Computed values

HISS gives an O vacancy near the interface of SiO₂ on Si₀.₅Ge₀.₅(001) at the in-plane lattice constant of Si (distance to interface 2 = 0.7 Å, in a-SiO₂, Si coordination number 2) (remark: one site in one model; the same calculation in HSE06 missed its lab check) a U_eff (q = +1) of -1.39 eV. HISS predicts that an interstitial H atom near the interface of Al₀.₂₅Ga₀.₇₅N strained in-plane to GaN(0001) (2.5 Å into the Al0.25Ga0.75N from interface 1, the Ga face, (0001), of GaN against Al0.25Ga0.75N, bonded to 1 Ga + 1 N at charge +1, bonded to 1 Al + 2 Ga at charge -1) (remark: one site in one model; its depth differs with its charge; the same calculation in HSE06 missed its lab check) has a U_eff (q = 0) of -1.85 eV. hybrid DFT (HSE06) predicts that O at an interstitial site in amorphous In-Ga-Zn oxide (In:Ga:Zn = 1:3:6 at. ratio) (at a site where it rests at charge 0 as a peroxide ion, with O bonded to Ga at 1.93 Å, Ga at 1.95 Å, and O bonded to Zn at 1.97 Å, Zn at 2.05 Å) (remark: a learned potential made the glass; not checked against measurements, and a related check on crystals missed; a single hole may be bound too weakly; one site in one model; includes a lasting rearrangement of the glass) has an effective correlation energy U_eff of -0.24 eV. HISS gives nitrogen incorporated in place of oxygen in an amorphous oxide of In, Ga and Zn in the atomic ratio 3:2:1 (in place of an O atom that had three In nearest neighbors at 2.08, 2.13 and 2.27 Å) (remark: a learned potential made the glass; not checked against measurements, and a related check on crystals missed; a single hole may be bound too weakly; one site in one model) an effective correlation energy U_eff of -0.29 eV. hybrid DFT (HSE06) gives the O₂ interstitial in amorphous InGaZnO₄ with a low mass density of 4.75 g cm⁻³ (site by a void, relaxed structure for q = 0: triplet O₂, zero metal coordination on each O) (remark: a learned potential made the glass; not checked against measurements, and a related check on crystals missed; one site in one model; includes a lasting rearrangement of the glass) an effective correlation energy U_eff of 0.33 eV. DFT (r2SCAN) predicts that interstitial C near the interface of SiO₂ on the polar faces of 4H-SiC (0.7 Å into the 4H-SiC from interface 2, the C face, (000-1), of 4H-SiC against SiO2, bonded to 1 C + 3 Si at charge +2, bonded to 1 C + 1 H + 2 Si at charge -2) (remark: one site in one model; the defect moves or rebonds away from this site; its depth differs with its charge; the same calculation in HSE06 missed its lab check) has a U_eff (q = 0) of 1.23 eV and a U_eff (q = -1) of 1.24 eV. HSE06 (relaxed in HSE06) gives O_i in a-Ga₂O₃ (at a site where it rests at charge 0 as a peroxide ion, with O bonded to Ga at 1.93 Å, Ga at 1.95 Å, and O bonded to Ga at 1.93 Å) (remark: a learned potential made the glass; not checked against measurements, and a related check on crystals missed; one site in one model) an effective correlation energy U_eff of -0.42 eV. hybrid DFT (HSE06) gives nitrogen incorporated in place of oxygen in an amorphous oxide of In, Ga and Zn in the atomic ratio 10:1:1 (in place of an O atom that had three In nearest neighbors at 2.07, 2.10 and 2.16 Å) (remark: a learned potential made the glass; not checked against measurements, and a related check on crystals missed; a single hole may be bound too weakly; one site in one model) an effective correlation energy U_eff of 1.16 eV.